Relaxed structures from a DFT study of Ag on Zn's site next to Ga on Zn's site in ZnO (P63mc)

They can include metastable forms and reference structures, such as a clean host or a free molecule. Learned potentials proposed many of the starting structures, and made any amorphous part.

A periodic cell (AgGaO150Zn148), relaxed in r2SCAN:
300
Lattice="16.1778 0 0 -8.0889 14.0103 0 0 0 15.6339" pbc="T T T"
Zn 0.002 1.871 0.008
Zn 6.459 1.881 0.005
Zn 9.72 1.878 0.015
Zn 12.945 1.869 0.01
Zn -1.617 4.67 0.005
Zn 1.617 4.671 0.001
Zn 11.328 4.673 0.004
Zn 3.236 7.468 0.004
Zn 6.473 7.473 0
Zn -1.622 10.26 0.004
Zn 1.623 10.26 0.015
Zn 4.854 10.274 0.007
Zn 8.09 10.271 0.003
Zn -6.475 13.079 -0.001
Zn -3.25 13.081 0
Zn 3.252 13.08 0.042
Zn 6.475 13.079 0.013
O 0.006 13.075 1.934
O -0.003 1.869 1.984
O 3.227 1.874 1.968
O 6.466 1.876 1.982
O 9.72 1.873 1.99
O 12.946 1.869 1.983
O -1.618 4.669 1.981
O 1.616 4.671 1.978
O 4.85 4.674 1.973
O 8.09 4.674 1.97
O 11.328 4.67 1.98
O -3.236 7.467 1.973
O 0 7.466 1.973
O 3.236 7.473 1.981
O 6.471 7.474 1.978
O 9.705 7.472 1.975
O -4.859 10.271 1.965
O -1.619 10.263 1.982
O 1.623 10.267 1.989
O 4.856 10.276 1.982
O 8.087 10.274 1.981
O -6.478 13.078 1.975
O -3.246 13.079 1.977
O 3.248 13.079 2.008
O 6.47 13.077 1.987
Zn 1.619 0.935 2.605
Zn 4.846 0.939 2.59
Zn 8.088 0.925 2.572
Zn 11.33 0.94 2.621
Zn 14.561 0.935 2.617
Zn 0.001 3.738 2.609
Zn 3.236 3.738 2.603
Zn 6.471 3.744 2.599
Zn 9.705 3.743 2.605
Zn 12.942 3.738 2.612
Zn -1.619 6.539 2.605
Zn 1.618 6.538 2.606
Zn 4.854 6.538 2.606
Zn 8.089 6.538 2.605
Zn 11.323 6.539 2.604
Zn -3.243 9.337 2.594
Zn 0.001 9.333 2.6
Zn 3.24 9.339 2.615
Zn 6.472 9.339 2.612
Zn 9.707 9.339 2.604
Zn -4.859 12.138 2.594
Zn -1.611 12.148 2.566
Zn 1.606 12.145 2.589
Zn 4.861 12.137 2.627
Zn 8.091 12.141 2.611
O 1.617 0.934 4.582
O 4.844 0.941 4.562
O 8.089 0.934 4.559
O 11.333 0.937 4.595
O 14.559 0.934 4.597
O 0 3.738 4.586
O 3.235 3.738 4.58
O 6.472 3.746 4.574
O 9.705 3.742 4.58
O 12.943 3.735 4.591
O -1.618 6.538 4.582
O 1.618 6.539 4.584
O 4.853 6.539 4.583
O 8.089 6.538 4.583
O 11.323 6.537 4.581
O -3.247 9.335 4.568
O 0.005 9.333 4.573
O 3.241 9.341 4.592
O 6.47 9.34 4.59
O 9.705 9.339 4.581
O -4.864 12.135 4.568
O -1.619 12.143 4.551
O 1.618 12.142 4.573
O 4.86 12.137 4.603
O 8.087 12.142 4.588
Zn 0.005 1.871 5.211
Zn 3.237 1.87 5.211
Zn 6.466 1.87 5.179
Zn 9.7 1.871 5.191
Zn 12.945 1.872 5.225
Zn -1.617 4.674 5.212
Zn 1.62 4.671 5.211
Zn 4.854 4.669 5.21
Zn 8.086 4.67 5.214
Zn 11.322 4.672 5.211
Zn -3.237 7.474 5.209
Zn -0.001 7.472 5.213
Zn 3.235 7.47 5.212
Zn 6.472 7.468 5.212
Zn 9.707 7.472 5.21
Zn -4.853 10.274 5.211
Zn -1.622 10.271 5.17
Zn 1.614 10.274 5.201
Zn 4.855 10.268 5.226
Zn 8.093 10.272 5.211
Zn -6.467 13.077 5.21
Zn -3.242 13.079 5.17
Zn -0.008 13.077 5.187
Zn 3.232 13.074 5.197
Zn 6.477 13.077 5.221
O 6.454 1.874 7.148
O -1.619 10.248 7.137
O -3.259 13.092 7.136
O 0.001 1.871 7.19
O 3.23 1.874 7.186
O 9.725 1.87 7.167
O 12.942 1.868 7.211
O -1.618 4.67 7.191
O 1.618 4.672 7.188
O 4.852 4.672 7.185
O 8.088 4.665 7.191
O 11.323 4.67 7.187
O -3.238 7.468 7.184
O 0 7.469 7.19
O 3.236 7.474 7.189
O 6.472 7.471 7.19
O 9.704 7.471 7.187
O -4.851 10.276 7.186
O 1.614 10.273 7.18
O 4.853 10.278 7.212
O 8.091 10.272 7.189
O -6.474 13.079 7.185
O -0.003 13.072 7.169
O 3.246 13.082 7.181
O 6.472 13.075 7.206
Zn 1.623 0.933 7.814
Zn 4.856 0.931 7.803
Zn 8.077 0.94 7.784
Zn 11.317 0.935 7.785
Zn 14.57 0.938 7.816
Zn 0.003 3.74 7.813
Zn 3.238 3.738 7.815
Zn 6.468 3.723 7.818
Zn 9.704 3.73 7.818
Zn 12.94 3.747 7.814
Zn -1.621 6.543 7.814
Zn 1.618 6.539 7.815
Zn 4.853 6.536 7.814
Zn 8.09 6.532 7.817
Zn 11.324 6.54 7.813
Zn -3.229 9.344 7.817
Zn -0.012 9.345 7.803
Zn 3.223 9.339 7.819
Zn 6.479 9.334 7.816
Zn 9.715 9.34 7.816
Zn -4.843 12.148 7.817
Zn -1.643 12.131 7.754
Zn 1.607 12.147 7.786
Zn 4.854 12.144 7.796
Zn 8.101 12.137 7.812
O 8.097 1.169 9.692
O -1.895 11.979 9.652
O 1.902 12.07 9.735
O 11.342 0.831 9.827
O 1.608 0.939 9.794
O 4.84 0.94 9.783
O 14.561 0.939 9.797
O -0.004 3.739 9.791
O 3.226 3.741 9.794
O 12.94 3.722 9.797
O 6.451 3.769 9.791
O 9.74 3.752 9.794
O -1.616 6.53 9.794
O 1.614 6.539 9.794
O 4.854 6.547 9.791
O 8.089 6.537 9.795
O 11.319 6.531 9.79
O -3.265 9.288 9.789
O 0.006 9.345 9.787
O 3.249 9.321 9.796
O 9.702 9.335 9.793
O 6.468 9.352 9.796
O -4.915 12.141 9.789
O 8.069 12.136 9.792
O 4.83 12.197 9.833
Zn 0.006 1.88 10.425
Zn 3.233 1.872 10.417
Zn 6.461 1.878 10.412
Zn 9.696 1.886 10.43
Zn 12.963 1.878 10.432
Zn -1.617 4.668 10.422
Zn 1.613 4.673 10.422
Zn 4.842 4.68 10.421
Zn 8.091 4.656 10.405
Zn 11.335 4.681 10.433
Zn -3.242 7.448 10.428
Zn -0.003 7.475 10.418
Zn 3.235 7.459 10.423
Zn 6.473 7.471 10.416
Zn 9.707 7.47 10.418
Zn -1.643 10.242 10.42
Zn -4.845 10.277 10.406
Zn 1.619 10.252 10.425
Zn 4.849 10.255 10.419
Zn 8.097 10.269 10.424
Zn -6.493 13.084 10.425
Zn -3.273 13.078 10.413
Ga 3.268 13.064 10.412
Zn 6.51 13.099 10.439
Ag -0.126 13.045 10.518
O 3.256 13.074 12.291
O -0.002 1.871 12.402
O 3.234 1.87 12.397
O 6.467 1.881 12.398
O 9.722 1.872 12.401
O 12.94 1.859 12.401
O -1.618 4.666 12.4
O 1.614 4.672 12.4
O 4.847 4.677 12.4
O 8.093 4.669 12.391
O 11.333 4.669 12.408
O -3.236 7.463 12.406
O 0.001 7.476 12.398
O 3.236 7.469 12.402
O 6.47 7.476 12.396
O 9.707 7.471 12.398
O -4.856 10.273 12.392
O -1.622 10.266 12.401
O 1.633 10.269 12.4
O 4.852 10.282 12.393
O 8.085 10.277 12.401
O -6.484 13.081 12.403
O -3.247 13.076 12.397
O 6.471 13.084 12.408
O 0.018 13.084 12.781
Zn 1.621 0.938 13.028
Zn 4.858 0.932 13.02
Zn 11.321 0.947 13.04
Zn 14.568 0.942 13.043
Zn 0.002 3.739 13.033
Zn 3.234 3.737 13.024
Zn 6.467 3.746 13.02
Zn 9.708 3.746 13.029
Zn 12.946 3.736 13.035
Zn -1.614 6.538 13.027
Zn 1.616 6.539 13.028
Zn 4.855 6.539 13.03
Zn 8.088 6.536 13.02
Zn 11.322 6.539 13.032
Zn -3.242 9.335 13.022
Zn -0.002 9.347 13.027
Zn 3.242 9.327 13.034
Zn 6.473 9.337 13.029
Zn 9.708 9.339 13.021
Zn -4.861 12.141 13.019
Zn 4.881 12.13 13.042
Zn 8.093 12.139 13.039
Zn 8.083 0.978 13.061
Zn -1.644 12.13 13.05
Zn 1.638 12.111 13.066
O 1.612 0.936 15.005
O 4.849 0.938 15.002
O 11.332 0.923 15.001
O 14.56 0.934 15.014
O -0.001 3.736 15.009
O 3.232 3.74 15.002
O 6.467 3.748 15
O 9.714 3.741 15.005
O 12.944 3.732 15.01
O -1.616 6.534 15.004
O 1.619 6.538 15.005
O 4.855 6.543 15.006
O 8.087 6.54 14.999
O 11.322 6.537 15.008
O -3.241 9.331 15.001
O 0.005 9.339 15.006
O 3.244 9.335 15.008
O 6.469 9.344 15.005
O 9.702 9.339 15
O -4.866 12.142 14.999
O -1.648 12.123 15.047
O 1.67 12.125 15.044
O 4.856 12.147 15
O 8.082 12.141 15.012
O 8.093 0.978 15.054
Zn 3.232 1.871 15.625
Zn 4.85 4.674 15.63
Zn 8.089 4.671 15.626
Zn -3.236 7.468 15.63
Zn 0 7.47 15.63
Zn 9.704 7.473 15.631
Zn -4.855 10.274 15.622
Zn 0.003 13.077 15.553
